Simulation summary

Q: What does DFT (PBEsol) give for a sheet of BSb?
A: The valence band maximum below the vacuum level is 4.57 eV.

Q: What does DFT (PBEsol) give for an ultrathin sheet of S2Se4Sn3?
A: The valence band maximum below the vacuum level is 6.19 eV.

Q: What does SCAN give for a sheet of GeBi2Te4 (+2% uniaxial strain along a shortest lattice vector) (remark: doubtful)?
A: The valence band maximum below the vacuum level is 4.81 eV.

Task: estimate the r2SCAN meta-GGA result for an ultrathin sheet of Ga2SSe (remark: doubtful).
Answer: valence band maximum below the vacuum level 6.40 eV

Q: What does DFT (PBE) give for an ultrathin sheet of MoS4W?
A: The valence band maximum below the vacuum level is 5.73 eV.

Q: What does DFT-LDA give for a sheet of SnS2?
A: The valence band maximum below the vacuum level is 6.83 eV.

Task: estimate the revPBE result for an ultrathin sheet of Te2W.
Answer: valence band maximum below the vacuum level 4.60 eV

Task: estimate the DFT-LDA result for an ultrathin sheet of In2SeTe (+1.5% in-plane biaxial strain) (remark: doubtful).
Answer: valence band maximum below the vacuum level 5.93 eV

Task: estimate the r2SCAN meta-GGA result for an ultrathin sheet of MoSe4W.
Answer: valence band maximum below the vacuum level 5.32 eV

Task: estimate the HSE06@PBE result for an ultrathin sheet of GeMgO4Sn2 (uniaxial strain of -0.8% parallel to the shortest primitive vector) (remark: doubtful).
Answer: valence band maximum below the vacuum level 5.29 eV

Task: estimate the DFT (PBE) result for an ultrathin sheet of GaInS2 (-1% in-plane biaxial strain) (remark: doubtful).
Answer: valence band maximum below the vacuum level 6.27 eV

Task: estimate the optB88-vdW result for an ultrathin sheet of GeS4Sb2 (remark: doubtful).
Answer: valence band maximum below the vacuum level 5.21 eV

Task: estimate the DFT (PBEsol) result for an ultrathin sheet of S4SnZr.
Answer: valence band maximum below the vacuum level 6.52 eV

Task: estimate the r2SCAN meta-GGA result for an ultrathin sheet of PtSe2 (+1.2% in-plane biaxial strain).
Answer: valence band maximum below the vacuum level 6.02 eV

Task: estimate the DFT (PBEsol) result for an ultrathin sheet of Bi2InS6Sb (remark: doubtful).
Answer: valence band maximum below the vacuum level 5.82 eV

Task: estimate the DFT (PBE) result for a sheet of GeSnSe4 (+1.6% biaxial strain in its plane).
Answer: valence band maximum below the vacuum level 5.96 eV

Q: What does RPBE give for a sheet of MoS2?
A: The valence band maximum below the vacuum level is 5.82 eV.

Task: estimate the DFT (PBEsol) result for an ultrathin sheet of SbScSeTe2.
Answer: valence band maximum below the vacuum level 5.09 eV

Task: estimate the DFT (PBEsol) result for an ultrathin sheet of HfSe2 (+4% in-plane biaxial strain).
Answer: valence band maximum below the vacuum level 5.83 eV

Q: What does DFT (PBE) give for an ultrathin sheet of Hf3S4Se2 (ε_yy = +1%, other strain components zero, y in-plane and ⊥ shortest lattice vector)?
A: The valence band maximum below the vacuum level is 5.96 eV.

Task: estimate the optB88-vdW result for an ultrathin sheet of Bi2GeSe2Te2 (remark: doubtful).
Answer: valence band maximum below the vacuum level 4.66 eV

Q: What does HSE06 hybrid DFT give for an ultrathin sheet of AsI6Sb?
A: The valence band maximum below the vacuum level is 6.45 eV.

Q: What does RPBE+D3 give for an ultrathin sheet of BiSbSeTe2 (ε_yy = +3.2%, other strain components zero, y in-plane and ⊥ shortest lattice vector) (remark: doubtful)?
A: The valence band maximum below the vacuum level is 5.23 eV.

Task: estimate the HSE06 hybrid DFT result for an ultrathin sheet of As.
Answer: valence band maximum below the vacuum level 4.27 eV

Q: What does HSE06@PBE give for a sheet of BiSbSe3 (remark: doubtful)?
A: The valence band maximum below the vacuum level is 6.05 eV.

Task: estimate the DFT (PBEsol) result for an ultrathin sheet of As2Se3.
Answer: valence band maximum below the vacuum level 5.20 eV

Q: What does DFT (PBEsol) give for an ultrathin sheet of Bi2MnTe4?
A: The valence band maximum below the vacuum level is 4.66 eV.

Q: What does r2SCAN meta-GGA give for a sheet of SnGeBi4S8 (remark: doubtful: the k-points may have missed a band edge, or a crossing of bands)?
A: The valence band maximum below the vacuum level is 6.28 eV.

Task: estimate the r2SCAN meta-GGA result for a sheet of ZrSSe (remark: doubtful).
Answer: valence band maximum below the vacuum level 6.04 eV

Q: What does DFT (PBEsol) give for an ultrathin sheet of Pt3S2Se6Sn (uniaxial strain of +0.8% parallel to the shortest primitive vector)?
A: The valence band maximum below the vacuum level is 5.54 eV.

Q: What does r2SCAN meta-GGA give for an ultrathin sheet of Hf3S2Se2Te2 (+1% in-plane biaxial strain)?
A: The valence band maximum below the vacuum level is 4.92 eV.

Task: estimate the DFT-LDA result for an ultrathin sheet of GaS (+1.2% in-plane biaxial strain).
Answer: valence band maximum below the vacuum level 6.23 eV